Simulation summary

r2SCAN gives cubic Rb₂NaTlF₆ (Fm3̄m) a volume of 17.0 Å^3/atom. PBE gives hexagonal Ce₂ReIr₃ (P6₃/mmc) a volume of 18.6 Å^3/atom. r²SCAN+rVV10 predicts that orthorhombic TlCu₂NbS₄ (Ama2) has a volume of 22.4 Å^3/atom. r2SCAN gives trigonal Hf₄CoP (P321) a volume of 18.0 Å^3/atom.